| formula | space group | system | functional | remark | calculated band gap [eV] | measured |
|---|---|---|---|---|---|---|
| HoNiGe2 | Cmcm | - | PBEsol+DMFT | 4f levels left out | 0.00 | - |
| KNaZnO2 | C2/c | - | GGA-PBEsol | - | 1.83 | - |
| Ge5S2Se2Te | Cm | (0 1 0) facet, slab thickness = 7.8 Å | HSE | - | 1.26 | - |
| Ag2CuAl2 | R-3m | (10-11) facet, slab thickness = 9.9 Å | HISS | - | 0.00 | - |
| K3BiO4 | P-1 | (1 1 0) facet, slab thickness = 7.6 Å | HISS+SOC | - | 3.45 | - |
| Hf2Ti2Al3 | Cmmm | - | PBEsol+DMFT | - | 0.00 | - |
| YbAu2Si2 | I4/mmm | (1 0 0) facet, slab thickness = 8.5 Å | HSE03 | - | 0.00 | - |
| BaAu2GaGe | P4/nmm | - | HSE12s+SOC | - | 0.00 | - |
| Sc4PdNi3 | R-3m | (10-10) facet, slab thickness = 6.5 Å | r²SCAN | - | 0.00 | - |
| Sc3Rh2In3 | P-62m | (10-10) facet, slab thickness = 19.2 Å | HISS | - | 0.00 | - |
| La3FeGa3Ge2 | P-62m | - | HSE03 | - | 0.00 | - |
| anti-CdCl2-type Cs2O | R-3m | (11-20) surface, 8.3 Å film | PBE0@PBE | - | 2.71 | bulk Cs2O (R-3m): band gap 2.0 eV |
| AgCuGa2TeSe3 | P1 | - | r²SCAN | - | 0.58 | - |
| KGa | Pnma | - | GGA-PBEsol | - | 0.00 | - |
| Ti3Ru4Al | I4/mmm | (1 0 0) facet, slab thickness = 4.3 Å | GGA-PBEsol | - | 0.00 | - |
| BaMn2Bi2 | I4/mmm | (1 0 1) facet, slab thickness = 4.3 Å | HSE | not the ground state | 0.00 | - |
| TaAuAl | P4/nmm | - | HSE | - | 0.00 | - |
| NiFe2Se4 | C2/m | (1 1 0) facet, slab thickness = 9.9 Å | r2SCAN+rVV10 | doubtful | 0.00 | - |
| ZrFeSb | P63mc | (10-10) facet, slab thickness = 11.2 Å | PBEsol+DMFT | - | 0.00 | - |
| RuCo2Ni | P-6m2 | (11-20) surface, 3.8 Å film | HSE | - | 0.00 | - |
| La8Bi2As3PTe2 | C2/m | - | HSE | - | 0.00 | - |
| PdIn4 | P4/nbm | (1 0 1) facet, slab thickness = 4.3 Å | r²SCAN | - | 0.00 | - |
| TaNi5 | C2/m | (1 0 0) facet, slab thickness = 7.6 Å | HSE12s | - | 0.00 | - |
| Sn2GeS2Se4 | C2/m | sheet, 1 layer | r2SCAN+D3(BJ)-ATM | - | 0.76 | - |